TiLaSbO6 in P312, No. 149, temperature: 300; r2SCAN+U; largest eigenvalue of κ_lat (r2SCAN+U, phonon BTE, T = 300 K) 5.49 W m⁻¹ K⁻¹; r2SCAN+U BTE mean phonon thermal conductivity at 300 K neglecting phonon-isotope scattering 5.16 W m⁻¹ K⁻¹; r2SCAN+U BTE 4ph share of heat-carrying phonon scattering at T = 300 K 4.3 %; phonon mean free path at 50% cumulative lattice thermal conductivity at 300 K (BTE, r2SCAN+U) 16.8 nm; a-axis lattice thermal conductivity κ_lat at 300 K (r2SCAN+U, phonon BTE) 5.49 W m⁻¹ K⁻¹; lattice thermal conductivity along the b axis at 300 K (BTE, r2SCAN+U) 5.49 W m⁻¹ K⁻¹
NiGe2SiO7 in P1, temperature: 300; r2SCAN+U (remark: without scattering by spins); largest eigenvalue of κ_lat (r2SCAN+U, phonon BTE, T = 300 K) 12.44 W m⁻¹ K⁻¹; r2SCAN+U BTE mean phonon thermal conductivity at 300 K neglecting phonon-isotope scattering 11.30 W m⁻¹ K⁻¹; a-axis lattice thermal conductivity κ_lat at 300 K (r2SCAN+U, phonon BTE) 10.83 W m⁻¹ K⁻¹; lattice thermal conductivity along the b axis at 300 K (BTE, r2SCAN+U) 10.79 W m⁻¹ K⁻¹; r²SCAN+U Boltzmann transport lattice thermal conductivity κ_lat along [001] at 300 K 11.97 W m⁻¹ K⁻¹
PtNiHgO4 in P4122, No. 91, temperature: 300, grain: 50; r2SCAN+U (remark: without scattering by spins); largest eigenvalue of κ_lat (r2SCAN+U, phonon BTE, T = 300 K) 3.27 W m⁻¹ K⁻¹; r2SCAN+U BTE mean phonon thermal conductivity at 300 K neglecting phonon-isotope scattering 2.91 W m⁻¹ K⁻¹; a-axis lattice thermal conductivity κ_lat at 300 K (r2SCAN+U, phonon BTE) 2.66 W m⁻¹ K⁻¹; lattice thermal conductivity along the b axis at 300 K (BTE, r2SCAN+U) 2.66 W m⁻¹ K⁻¹; r²SCAN+U Boltzmann transport lattice thermal conductivity κ_lat along [001] at 300 K 3.27 W m⁻¹ K⁻¹
calcium neptunate in Cmmm, No. 65, temperature: 300; r2SCAN+U (remark: without scattering by spins); largest eigenvalue of κ_lat (r2SCAN+U, phonon BTE, T = 300 K) 15.63 W m⁻¹ K⁻¹; r2SCAN+U BTE mean phonon thermal conductivity at 300 K neglecting phonon-isotope scattering 9.68 W m⁻¹ K⁻¹; a-axis lattice thermal conductivity κ_lat at 300 K (r2SCAN+U, phonon BTE) 5.95 W m⁻¹ K⁻¹; lattice thermal conductivity along the b axis at 300 K (BTE, r2SCAN+U) 7.40 W m⁻¹ K⁻¹; r²SCAN+U Boltzmann transport lattice thermal conductivity κ_lat along [001] at 300 K 15.63 W m⁻¹ K⁻¹
TiAl2MgO6 in R3, No. 146, temperature: 300; r2SCAN+U; largest eigenvalue of κ_lat (r2SCAN+U, phonon BTE, T = 300 K) 15.40 W m⁻¹ K⁻¹; r2SCAN+U BTE mean phonon thermal conductivity at 300 K neglecting phonon-isotope scattering 14.74 W m⁻¹ K⁻¹; r2SCAN+U BTE 4ph share of heat-carrying phonon scattering at T = 300 K 3.3 %; phonon mean free path at 50% cumulative lattice thermal conductivity at 300 K (BTE, r2SCAN+U) 44.1 nm; a-axis lattice thermal conductivity κ_lat at 300 K (r2SCAN+U, phonon BTE) 14.25 W m⁻¹ K⁻¹; lattice thermal conductivity along the b axis at 300 K (BTE, r2SCAN+U) 14.25 W m⁻¹ K⁻¹
MoO3 in P21, temperature: 300; r2SCAN+U; largest eigenvalue of κ_lat (r2SCAN+U, phonon BTE, T = 300 K) 4.34 W m⁻¹ K⁻¹; r2SCAN+U BTE mean phonon thermal conductivity at 300 K neglecting phonon-isotope scattering 3.61 W m⁻¹ K⁻¹; r2SCAN+U BTE 4ph share of heat-carrying phonon scattering at T = 300 K 7.1 %; phonon mean free path at 50% cumulative lattice thermal conductivity at 300 K (BTE, r2SCAN+U) 12.3 nm; a-axis lattice thermal conductivity κ_lat at 300 K (r2SCAN+U, phonon BTE) 3.13 W m⁻¹ K⁻¹; lattice thermal conductivity along the b axis at 300 K (BTE, r2SCAN+U) 4.34 W m⁻¹ K⁻¹
V2FeO6 in C2/c, No. 15, temperature: 300; r2SCAN+U (remark: without scattering by spins); largest eigenvalue of κ_lat (r2SCAN+U, phonon BTE, T = 300 K) 1.28 W m⁻¹ K⁻¹; r2SCAN+U BTE mean phonon thermal conductivity at 300 K neglecting phonon-isotope scattering 1.23 W m⁻¹ K⁻¹; a-axis lattice thermal conductivity κ_lat at 300 K (r2SCAN+U, phonon BTE) 1.14 W m⁻¹ K⁻¹; lattice thermal conductivity along the b axis at 300 K (BTE, r2SCAN+U) 1.28 W m⁻¹ K⁻¹; r²SCAN+U Boltzmann transport lattice thermal conductivity κ_lat along [001] at 300 K 1.25 W m⁻¹ K⁻¹
KFe2SbO6 in R-3, temperature: 300; r2SCAN+U (remark: without scattering by spins); largest eigenvalue of κ_lat (r2SCAN+U, phonon BTE, T = 300 K) 7.65 W m⁻¹ K⁻¹; r2SCAN+U BTE mean phonon thermal conductivity at 300 K neglecting phonon-isotope scattering 5.58 W m⁻¹ K⁻¹; a-axis lattice thermal conductivity κ_lat at 300 K (r2SCAN+U, phonon BTE) 7.65 W m⁻¹ K⁻¹; lattice thermal conductivity along the b axis at 300 K (BTE, r2SCAN+U) 7.65 W m⁻¹ K⁻¹; r²SCAN+U Boltzmann transport lattice thermal conductivity κ_lat along [001] at 300 K 1.39 W m⁻¹ K⁻¹